{"compound": "wurtzite AlN", "space_group": "P63mc", "system": "S on N's site next to a vacancy of Al, charge 0, spin 1, about Cs symmetry, nucleus: Al with 4 N at 1.87 to 1.89 Å, 1.88 Å from the atom with the most spin, mean of 2 alike", "method": "HSE06", "remark": "the isotropic part lacks core polarization", "principal ²⁷Al hyperfine coupling of smallest magnitude [MHz]": -12.8, "principal ²⁷Al hyperfine coupling of second-largest magnitude [MHz]": -14.6, "largest-magnitude principal value of the ²⁷Al hyperfine tensor [MHz]": -15.0}
{"compound": "alpha-Al2O3", "space_group": "R-3c", "system": "La on Al's site next to interstitial H, charge 0, spin 1/2, about C1 symmetry, nucleus: Al with 6 O at 1.86 to 1.98 Å and 1 H at 1.90 Å, 1.9 Å from the atom with the most spin", "method": "HSE06", "remark": "this charge is never the stable one; the isotropic part lacks core polarization", "principal ²⁷Al hyperfine coupling of smallest magnitude [MHz]": -22.6, "principal ²⁷Al hyperfine coupling of second-largest magnitude [MHz]": -32.6, "largest-magnitude principal value of the ²⁷Al hyperfine tensor [MHz]": -32.7}